DFT results

Ge3SiO8 (No. 3), +3% [100] uniaxial strain
functional: HSE06@PBE
calculated smallest direct gap: 3.824 eV

Sn3C2Ge (I-4m2), +2% uniaxial strain along [110]
functional: PBE+D3(BJ)
volume: 19.9 Å³ per atom

MgFe3Se4 (P-4m2), spins ferromagnetic
functional: rev-vdW-DF2
net magnetic moment: 0.48 μB per atom

Ge4SSe2Te (No. 6)
functional: rev-vdW-DF2
lattice constant a: 4.476 Å
lattice constant b: 3.915 Å
lattice constant c: 11.08 Å
density: 5.201 g/cm³
mean distance to the nearest neighbour: 2.557 Å
β of the conventional cell: 90.44 °